ZnSnGe2O7 [C2, monoclinic] / LDA / hole mass (harmonic mean over directions) 2.399 m_e
Pb2SbTaO6 [Amm2] / LDA / hole mass (harmonic mean over directions) 0.472 m_e